{"formula": "YPd2Cd", "sg": "Fm-3m", "xc": "r2SCAN meta-GGA", "net magnetic moment [μB per atom]": 0.00}
{"formula": "TlGaSe2", "sg": "I4/mcm, No. 140", "xc": "r2SCAN meta-GGA", "net magnetic moment [μB per atom]": 0.00}
{"formula": "ordered Cr2Se1.5S1.5", "sg": "R3, No. 146", "xc": "r2SCAN meta-GGA", "formation energy [eV per atom]": -0.93}
{"formula": "CaRh2P2", "sg": "I4/mmm, No. 139", "case": "wavelength: 800, thickness: 10", "xc": "PBEsol, from the optical spectrum", "plasma energy of the free electrons [eV]": 3.13}